DFT results

SnMoS3Se in C2/m, isolated sheet, 2 layers thick
functional: r2SCAN+rVV10
average nearest-neighbour interatomic distance: 2.471 angstrom
vertical distance between the top and bottom atoms: 9.249 angstrom
avg. interlayer spacing: 5.958 angstrom

YRhAl4Ge2 in R-3m, (11-20) surface, slab thickness = 8.2 Å
functional: DFT (r2SCAN)
average nearest-neighbour interatomic distance: 2.530 angstrom
height difference between the highest and lowest nuclei in the film: 6.524 angstrom
minimum nearest-neighbour distance: 2.421 angstrom

HfTa4Ir5 in P4/mmm, (110) surface, slab thickness = 6.1 Å
functional: DFT (r2SCAN)
average nearest-neighbour interatomic distance: 2.644 angstrom
height difference between the highest and lowest nuclei in the film: 5.019 angstrom
minimum nearest-neighbour distance: 2.591 angstrom

BaPtZn in P6_3/mmc, (11-20) surface, slab thickness = 8.8 Å
functional: DFT (r2SCAN)
average nearest-neighbour interatomic distance: 2.756 angstrom
height difference between the highest and lowest nuclei in the film: 6.743 angstrom
minimum nearest-neighbour distance: 2.470 angstrom

TiVGe in Pnma, (100) surface, 6.6 Å film
functional: DFT (r2SCAN)
average nearest-neighbour interatomic distance: 2.532 angstrom
height difference between the highest and lowest nuclei in the film: 5.322 angstrom
minimum nearest-neighbour distance: 2.457 angstrom

Co2Al5 in R-3m, (11-20) surface, slab thickness = 6.9 Å
functional: DFT-PBEsol
average nearest-neighbour interatomic distance: 2.490 angstrom
height difference between the highest and lowest nuclei in the film: 5.643 angstrom
minimum nearest-neighbour distance: 2.336 angstrom

LaNi4Ge2 in I4/mcm, (101) surface, slab thickness = 13.1 Å
functional: DFT (r2SCAN)
average nearest-neighbour interatomic distance: 2.430 angstrom
height difference between the highest and lowest nuclei in the film: 12.18 angstrom
minimum nearest-neighbour distance: 2.324 angstrom

CdSn3Te4 in P4/mmm, (110) surface, 6.2 Å film
functional: DFT (r2SCAN)
average nearest-neighbour interatomic distance: 2.906 angstrom
height difference between the highest and lowest nuclei in the film: 3.499 angstrom
minimum nearest-neighbour distance: 2.872 angstrom